DFT results

Q: What does PET-OMat-S (machine-learned potential) give for MgCeRu₂P₂ (P3̄m1, #164)?
A: The frequency of the lowest Γ-point optical mode (negative values denote imaginary frequencies) is 96.36 cm⁻¹.

Task: estimate the GGA-PBEsol result for LiZn5Ga4 (R-3m) (remark: doubtful: it relaxed to a cell whose proportions differ from the given one's by over 8%).
Answer: frequency of the lowest Γ-point optical mode (negative values denote imaginary frequencies) 24.72 cm⁻¹

Q: What does rVV10 give for Ir₂PtCu (P4/mmm, #123)?
A: The frequency of the lowest Γ-point optical mode (negative values denote imaginary frequencies) is 82.69 cm⁻¹.

Task: estimate the GGA-PBEsol result for Sc4LiAg3 (P4/mmm).
Answer: frequency of the lowest Γ-point optical mode (negative values denote imaginary frequencies) 60.80 cm⁻¹

Q: What does GGA-PBEsol give for Y₃Pt₄As₄ (Immm, #71)?
A: The frequency of the lowest Γ-point optical mode (negative values denote imaginary frequencies) is -74.22 cm⁻¹.

Q: What does GGA-PBEsol give for B₄P₃As (I4̄2m, #121) (-2% uniaxial strain along [001])?
A: The frequency of the lowest Γ-point optical mode (negative values denote imaginary frequencies) is 251.1 cm⁻¹.

Q: What does PET-MAD-S 1.6 (machine-learned potential) give for Sr₂CdAuZn₄ (Pm, #6)?
A: The frequency of the lowest Γ-point optical mode (negative values denote imaginary frequencies) is 39.71 cm⁻¹.

Task: estimate the PET-OMat-S (machine-learned potential) result for Tl₂Al₃P₃S₃ (Pmm2, #25).
Answer: frequency of the lowest Γ-point optical mode (negative values denote imaginary frequencies) 16.47 cm⁻¹

Task: estimate the PET-OMAD-S+D3(BJ) (machine-learned potential) result for Cd₃Mg₂Se₄Te (R3m, #160).
Answer: frequency of the lowest Γ-point optical mode (negative values denote imaginary frequencies) 19.83 cm⁻¹

Task: estimate the SevenNet-0 (machine-learned potential) result for Cu₃In₄ (C2/m, #12).
Answer: frequency of the lowest Γ-point optical mode (negative values denote imaginary frequencies) 59.73 cm⁻¹

Q: What does PET-OMat-S (machine-learned potential) give for ZnSnS2 (Pmmm)?
A: The frequency of the lowest Γ-point optical mode (negative values denote imaginary frequencies) is -147.4 cm⁻¹.

Q: What does SevenNet-0 (machine-learned potential) give for ZnSnO2 (Pmmn)?
A: The frequency of the lowest Γ-point optical mode (negative values denote imaginary frequencies) is -60.67 cm⁻¹.

Task: estimate the GGA-PBEsol result for Ag₃SO₃F₃ (R3, #146) (remark: doubtful: it relaxed to a cell whose proportions differ from the given one's by over 8%).
Answer: frequency of the lowest Γ-point optical mode (negative values denote imaginary frequencies) 26.62 cm⁻¹

Q: What does SevenNet-0 (machine-learned potential) give for LaNiGa5 (P4/mmm)?
A: The frequency of the lowest Γ-point optical mode (negative values denote imaginary frequencies) is 35.98 cm⁻¹.

Q: What does MACE-MPA-0 (machine-learned potential) give for PbZn₄SSe₄ (R3m, #160)?
A: The frequency of the lowest Γ-point optical mode (negative values denote imaginary frequencies) is -92.77 cm⁻¹.

Q: What does PET-MAD-S 1.6 (machine-learned potential) give for Ba2Pt2Pd2Sb3 (I-4m2)?
A: The frequency of the lowest Γ-point optical mode (negative values denote imaginary frequencies) is 41.96 cm⁻¹.